Simulation summary

We ran HSE06 on orthorhombic Cd2MgS3 (space group Cmc21) and found that its calculated least direct gap is 2.93 eV, its calculated band gap with spin-orbit coupling is 2.91 eV, its density is 3.90 g/cm³ and its energy above competing phases is 5 meV/atom.
We ran r2SCAN+rVV10 on HfZr2C3 (space group P-3m1) and found that its density is 8.58 g/cm³, its energy above competing phases is 3 meV/atom, its cohesive energy is 8.02 eV/atom and its states at Fermi level is 0.13 per eV per atom.
When cubic W2Sc (space group Fd-3m) is calculated with r²SCAN, the net magnetic moment is 0.00 μB/atom.
We ran r²SCAN on tetragonal Ni47VGe16 (space group I4/mmm) and found that its bulk modulus is 213 GPa.
We ran the study of a defect in HSE06 (with r2SCAN's lattice and size correction) on Co on Cd's site in Cd2SnSiP4 (space group I-4) and found that its defect's acceptor level by HSE06, above the valence-band top is 1.62 eV and its defect's deepest level by HSE06, from the nearer band edge is 0.33 eV.
When tetragonal NiYB4 (space group I4/mmm) is calculated with r²SCAN, the net magnetic moment is 0.00 μB/atom.
When trigonal CdRh3Hf2 (space group P-3m1) is calculated with r²SCAN, the volume is 16.7 Å³/atom.
As measured, AgCd2GaS4 (Pmn21) has an optical gap of 2.15 eV (orthorhombic, 300 K). We ran HSE06 on AgCd2GaS4 (space group Pmn21) and found that its calculated least direct gap is 2.23 eV.
We ran r²SCAN on Fe4Al3 (space group R-3m) and found that its net magnetic moment is 1.35 μB/atom.
When the (11-23) facet of rhombohedral V3N2 (space group R-3c) is calculated with r²SCAN (remark: on (11−23), O next to V, H to N and V), the barrier to splitting adsorbed H2O in r2SCAN is 0.10 eV.
When a neutral Mn vacancy defect (Vac_Mn) in monoclinic MnBF5 (space group C2/c) (μ_Mn at the Mn-rich limit) is calculated with r2SCAN+U, the formation energy is 6.03 eV.
When tetragonal Al2Fe2LaB (space group P4/mmm) is calculated with r²SCAN, the density is 5.49 g/cm³, the energy above competing phases is 111 meV/atom, the cohesive energy is 4.73 eV/atom and the states at Fermi level is 0.37 per eV per atom.
When the (001) facet of orthorhombic SrCeO3 (strontium cerate) (space group Pnma) is calculated with r²SCAN, the surface energy is 0.92 J/m2.
When the (110) facet of cubic Mn7NaO12 is calculated with r²SCAN, the adsorption energy of O by r2SCAN is 2.371 eV, the adsorption energy of OOH by r2SCAN is 3.11 eV and the adsorption energy of O less that of OOH by r2SCAN is -0.74 eV.
When palmierite-type Nb2Ba3O8 is calculated with r2SCAN+rVV10, the bulk modulus is 78 GPa.
When the (103) facet of triclinic TiIn3Bi12O28 (space group P1) is calculated with r²SCAN, the surface energy is 0.61 J/m2.
We ran r²SCAN on orthorhombic RhDySi (space group Pnma) and found that its formation energy is -1.13 eV/atom.
Experimentally, Sr(N3)2 (Fddd) has a density of 2.73 g/cm³. When Sr(N3)2 (space group Fddd) is calculated with HSE06, the calculated least direct gap is 5.00 eV, the density is 2.67 g/cm³ and the energy above competing phases is 103 meV/atom.
We ran r2SCAN, Reuss's bound at 300 K on monoclinic Ag2MgSr2 (space group C2/c) and found that its Reuss bulk modulus at 300 K by r2SCAN is 30.8 GPa.
When tetragonal GaFe4 (space group I4/m) is calculated with r²SCAN, the net magnetic moment is 2.08 μB/atom.
When the (332) facet of tetragonal Zn4Y8Ba5O21 (space group I4/m) is calculated with r2SCAN+rVV10, the surface energy is 1.43 J/m2.
We ran r²SCAN on the (010) facet of orthorhombic Ga6Fe6Sm (space group Immm) and found that its surface energy is 1.55 J/m2.
When ZrFeSi2 (space group Cmce) is calculated with r²SCAN, the bulk modulus is 140 GPa.
We ran r2SCAN+rVV10 on hexagonal Al3AgCa3Ge2 (space group P-62m) and found that its mean surface energy of the equilibrium shape is 1.04 J/m², its flatness of the equilibrium shape is 1.121, its elongation of the equilibrium shape is 1, its sphericity of the equilibrium shape is 0.96 and its formation energy of a 5 nm particle is -0.270 eV per atom.